Computed values

Sr2Cu2Cl [P-6m2]
functional: DFT (r2SCAN)
magnetic moment: 0.00 μB/atom

Li2MgB2 [R-3m]
functional: r²SCAN+rVV10
magnetic moment: 0.00 μB/atom

RbOCN [Ima2]
functional: r²SCAN+rVV10
magnetic moment: 0.00 μB/atom

Ca(ClO2)2 [C2]
functional: DFT (r2SCAN)
magnetic moment: 0.00 μB/atom

CaAuH [P6_3/mmc]
functional: DFT (r2SCAN)
magnetic moment: 0.00 μB/atom

Ti3MoC4 [R-3m]
functional: DFT (r2SCAN)
magnetic moment: 0.00 μB/atom

TlPO2F2 [I41]
functional: DFT (r2SCAN)
magnetic moment: 0.00 μB/atom

Cs3PtGe4 [Pmmn]
functional: r²SCAN+rVV10
magnetic moment: 0.00 μB/atom

ThCr2Si2-type BaRh2As2
functional: DFT (r2SCAN)
magnetic moment: 0.00 μB/atom

TiS3 [P2_1/m]
functional: r²SCAN+rVV10
magnetic moment: 0.00 μB/atom

TbCrC2 [Pnma]
functional: DFT (r2SCAN)
remark: 4f moments left out
magnetic moment: 0.00 μB/atom

Zn6SiO8 [P-42m]
functional: hybrid DFT (HSE06)
magnetic moment: 0.00 μB/atom

TiSiSe4 [C2/m]
functional: r²SCAN+rVV10
magnetic moment: 0.00 μB/atom

NaLi4CuN2 [P6/mmm]
functional: DFT (r2SCAN)
magnetic moment: 0.00 μB/atom

LiAgGe2Cl6 [R3]
functional: DFT (r2SCAN)
magnetic moment: 0.00 μB/atom

LiAg3 [P6_3/mmc]
functional: DFT (r2SCAN)
magnetic moment: 0.00 μB/atom

Y3Ru [Pnma]
functional: DFT (r2SCAN)
magnetic moment: 0.00 μB/atom

Sr2Ni5Ge3 [R-3m]
functional: DFT-LDA
magnetic moment: 0.00 μB/atom

Pr4Sc5Rh7O24 [P1]
functional: DFT (r2SCAN)
remark: 4f moments left out
magnetic moment: 0.00 μB/atom

LiHgI [Cmcm]
functional: r²SCAN+rVV10
magnetic moment: 0.00 μB/atom

LiZn7 [Fm-3m]
functional: DFT (r2SCAN)
magnetic moment: 0.00 μB/atom

SrTl2In [P4/mmm]
functional: DFT (r2SCAN)
magnetic moment: 0.00 μB/atom

MgCu2Ga [Fm-3m]
functional: DFT (r2SCAN)
magnetic moment: 0.00 μB/atom

KGeBrF2 [Pnma]
functional: r²SCAN+rVV10
magnetic moment: 0.00 μB/atom